First-principles data

[hybrid DFT (HSE06)] Ti5Si3O (P63/mcm): electronic DOS in a window of about ±0.4 eV centered on the Fermi energy = 0.368 states/eV per atom
[HSE06+D3] Hf5S5Se3Te2 (Cm), sheet, 1 layer: computed VBM–CBM gap = 0.74 eV
[DFT (r2SCAN)] HfSeTe (Cm), atomically thin sheet, 2 layers: IP = 4.95 eV
[hybrid DFT (HSE06)] TaRhCuGa (F-43m), neutral Ga-on-Cu antisite defect, 32-atom cell (remark: doubtful): total spin moment per cell = 0.250 Bohr magnetons, maximum site-projected spin moment = 0.025 Bohr magnetons
[optB88-vdW] ordered Zr0.5Ti0.5Te2 (P2/m), neutral Te-on-Ti antisite defect, 24-atom cell: electronic DOS in a window of about ±0.4 eV centered on the Fermi energy = 0.449 states/eV per atom
[DFT (PBEsol)] Ba2SrB2O6 (C2/m): formation enthalpy = -2.89 eV/atom
[DFT (LDA)] La3Te2S (P-3m1): computed VBM–CBM gap = 0.00 eV
[DFT (r2SCAN)] ScGe (I41/amd): electronic DOS in a window of about ±0.2 eV centered on the Fermi energy = 0.675 states/eV per atom